Computed values

VCoRhSi (F-43m); r2SCAN; density 8.09 g/cm³; energy relative to competing phases 71 meV per atom; energy of cohesion 5.39 eV/atom; electronic DOS g(E_F) 0.53 per eV per atom
rhombohedral K₃Mn₂O₈ (R3̄m); r2SCAN+U; density 2.95 g/cm³; energy relative to competing phases 41 meV per atom; electronic DOS g(E_F) 0.29 per eV per atom
W3MoO8 (P2); r2SCAN; density 9.88 g/cm³; energy relative to competing phases 41 meV per atom; energy of cohesion 6.42 eV/atom; electronic DOS g(E_F) 0.21 per eV per atom
orthorhombic CsFeWO₅ (C222₁); PBE; density 3.88 g/cm³; energy relative to competing phases -13 meV per atom; energy of cohesion 5.63 eV/atom
trigonal Sr₂CaF₆ (P3₁12); r2SCAN; density 3.99 g/cm³; energy relative to competing phases 12 meV per atom; energy of cohesion 5.45 eV/atom
orthorhombic U₃B₁₆ (Amm2); PBE; density 7.60 g/cm³; energy relative to competing phases 126 meV per atom; energy of cohesion 6.56 eV/atom; electronic DOS g(E_F) 0.46 per eV per atom
rhombohedral LuPtI (R3̄m); r2SCAN+D3; density 9.86 g/cm³; energy relative to competing phases 209 meV per atom
rhombohedral Li₄Eu₃GeAs₂ (R3̄m); r2SCAN+rVV10; density 5.63 g/cm³; energy relative to competing phases 29 meV per atom; energy of cohesion 3.28 eV/atom; electronic DOS g(E_F) 0.19 per eV per atom
tetragonal CeMn₂Ga₂C (P4/mmm); r2SCAN; density 7.09 g/cm³; energy relative to competing phases 9 meV per atom; energy of cohesion 4.35 eV/atom; electronic DOS g(E_F) 0.59 per eV per atom
monoclinic FeMo₃O₆ (Pc); r2SCAN+U; density 6.20 g/cm³
monoclinic K₂Pb₂Se₃ (C2/c); r2SCAN+rVV10; density 5.02 g/cm³; energy relative to competing phases 17 meV per atom; energy of cohesion 3.23 eV/atom
monoclinic La₂MgPtO₆ (P2₁/c); r2SCAN+rVV10; density 7.98 g/cm³; energy relative to competing phases -75 meV per atom; energy of cohesion 6.16 eV/atom